Simulation summary

Task: estimate the r²SCAN on PBEsol geometries result for randomly placed Sb atoms on Al sites in CuAl2 in I4/mcm (2.9 per 100 lattice sites, or 4% of the Al sites).
Answer: DOS at E_F 0.31 states/(eV atom)

Q: What does ωB97M-V//ωB97X-D3(BJ) give for the product complex of the gas-phase protolysis V(N(CH3)2)4 + N2H4 → V(N(CH3)2)3(NH2NH) + HN(CH3)2 (doublet) (remark: not checked against measurements)?
A: The enthalpy minus the summed enthalpies of the isolated reactants, all at 298 K is -32.2 kJ/mol.

Q: What does RPBE give for a single Sb adatom on clean ZrN(100) (remark: not checked against measurements; the program warned about an electronic state)?
A: The E_ads (vs. isolated atom, negative = bound) is -2.616 eV.

Task: estimate the r²SCAN+rVV10 on r²SCAN geometries result for the recoil ejection of In from the surface of clean In0.5Ga0.5As(110) surface (25° off-normal (outward) kick at a random open azimuth on the In atom 0.71 Å under the highest atom, 3-fold In-As bonded to the surface, 1.46 nm² surface cell at 0 K) (remark: not checked against measurements).
Answer: rigid dissociation energy for loss of neutral In (no atoms relaxed) 5.56 eV

Q: What does BEEF-vdW on rev-vdW-DF2 geometries give for an ordered monolayer of the phosphonic acid C4H11O3P (R-PO(OH)2 → RPO3* + H2, R = butyl) on pristine (111) facet of Al (molecules packed at 4.15 per nm², 2 to a cell) (remark: this kind of calculation missed its lab check; such changes were mostly too negative; a thicker slab binds a little more weakly)?
A: The work function change upon coating is -1.02 eV.

Q: What does r²SCAN+rVV10//rev-vdW-DF2 give for the reaction Si2H6* → SiH3SiH2* + H* on Ni/Si-terminated NiSi(111) precovered with 1.3 iPr-amd per nm² (1.54 nm² cell, iPr-amd: N,N'-diisopropylacetamidinate) (remark: the same calculation in rev-vdW-DF2 missed its lab check on clean surfaces' barriers; the layer rearranges into a higher form than its reference, and a lower one may exist; the barrier may be far too high, as the top wasn't joined to the reactant; no saddle, as the path falls straight to the products)?
A: The maximum energy along the proposed path relative to the separately adsorbed products is 1.66 eV.

Task: estimate the r2SCAN meta-GGA result for an H atom (of a hydroxyl; nearest O at 0.973 and 1.98 Å; its O has Zn at 1.93 Å (which has 4 O), Ga at 1.94 Å (6 O)) at interstitial H (charge -1; as a hydroxyl; nearest metals Zn at 2.3 Å, Ga at 2.4 Å, Zn at 2.9 Å, Ga at 2.9 Å and Ga at 3.1 Å) in amorphous Ga-Zn oxide (Ga:Zn = 2:1) (remark: such values missed their lab check, which had only other elements; a learned potential made the glass; metals trap two of the electrons; includes a lasting rearrangement of the glass).
Answer: ²H quadrupole coupling constant C_Q 0.270 MHz and asymmetry parameter η of the electric field gradient tensor 0.08

Task: estimate the HSE06-D3(BJ)//r²SCAN+rVV10 result for the etch step (*Ge)2(*SiH)Ge• + SF4(g) → (*Ge)2(*SiH)GeF + SF3(g) (the dangling bond taking F from SF4) on Si0.5Ge0.5(100)-(2×1), with one H on each dimer atom (1.22 nm² cell) (remark: its k-points omit Γ, so the gap may be too wide; one random arrangement of the alloy).
Answer: calculated electronic gap of the starting thin slab model, counting surface states 1.24 eV, vacuum-aligned HOMO level of the starting slab -5.15 eV, lowest unoccupied level of the slab relative to the vacuum level before reaction -3.92 eV and calculated electronic band gap of the thin slab in the transition structure, with surface states included 1.32 eV